First-principles data

TASK gives V_O with added N near the a-HfO2/a-SiO2 interface (distance from interface 1 into the amorphous SiO2: 0.8 Å) (remark: one site in one model; shallow levels aren't counted) a stable charge state at the a-HfO2 VBM of 1 e and a stable charge q with the Fermi energy at the amorphous HfO2 conduction-band edge of -1 e.